Simulation summary

formula  symmetry  case  functional  peak drift velocity v_p of electrons [10⁷ cm/s]  applied field needed to bring electrons to 90% of their highest drift velocity [kV/cm]  relative decrease in electron velocity between the peak-velocity field and twice that field [%]  electron v_d (100 kV/cm) [10⁷ cm/s]  mean electron energy ⟨E⟩ (F = 100 kV/cm) [eV]  average electron transit velocity for the first 50 nm traveled in a 100 kV/cm field [10⁷ cm/s]
orthorhombic Ga2Se5  Pnn2  bands: hse06, direction: fastest, kelvin: 300, field: 100, length: 50  ensemble Monte Carlo (on r²SCAN's valleys corrected by HSE06)  0.57  81  15  0.56  0.110  0.57